First-principles data

## monoclinic ZrO2 (P21/c), -0.8% biaxial strain in the (010) plane
PBEsol results
remark: doubtful
mh* (harmonic average over directions): 2.603 m₀

## WMo3S6Se2 (Cm), +4.5% biaxial strain in the (100) plane
GLLB-SC results
mh* (harmonic average over directions): 0.684 m₀

## Ga5BN6 (R3)
mBJ results
mh* (harmonic average over directions): 0.636 m₀

## Cs2PdI6 (I4/mmm), -0.5% biaxial strain in the (001) plane
r2SCAN results
mh* (harmonic average over directions): 0.969 m₀